magnesium monoxide, Ni replacing Mg (NiMg), net spin 2 μB at charge 0 and 1 μB at charge -1 by DFT-r2SCAN (remark: such values missed their lab check) → Franck–Condon relaxation energy in charge state 0 after a vertical transition from charge state -1 1.33 eV, electron–phonon coupling strength (Huang–Rhys factor) in charge state 0, from the geometry of charge state -1 19, effective vibrational energy ħΩ of the charge 0 state along the 0/-1 configuration coordinate 65 meV, effective vibrational energy ħΩ of the charge -1 state along the 0/-1 configuration coordinate 65 meV, photoluminescence linewidth at 0 K for recombination of a valence-band hole with the defect in charge state -1 0.72 eV